model 2 of an O vacancy with added 2 H near the a-SiO2/a-InGaZnO4 interface, 5.7 Å from interface 2 on the amorphous SiO2 side
functional: HISS
remark: one site in one model; a metastable level in HSE06; the passivant doesn't stay bonded at the defect; includes a wider rearrangement of the stack; an unsure charge correction; the same calculation in HSE06 missed its lab check
trap energy ET − EV for the +4/+2 transition, with respect to the a-InGaZnO4 valence band: 3.43 eV

O-vacancy defect near the interface of an amorphous Al2O3 film on amorphous InGaZnO4, a-InGaZnO4 side, 2.5 Å from interface 2, local coordination 1 Ga + 2 In + 1 Zn
functional: HSE06 hybrid DFT
remark: one site in one model; the glass itself may hold the carrier; a nearby site is lower; a lower state of another sort isn't counted; not converged with the cell's size; a lower structure may be missing; this method missed its lab check
trap energy ET − EV for the +2/0 transition, with respect to the a-InGaZnO4 valence band: 2.23 eV
trap depth below the conduction band of amorphous InGaZnO4, +2/0 transition: 0.39 eV
trap energy ET − EV for the +2/0 transition, with respect to the a-Al2O3 valence band: 2.13 eV
trap depth below the conduction band of amorphous Al2O3, +2/0 transition: 3.31 eV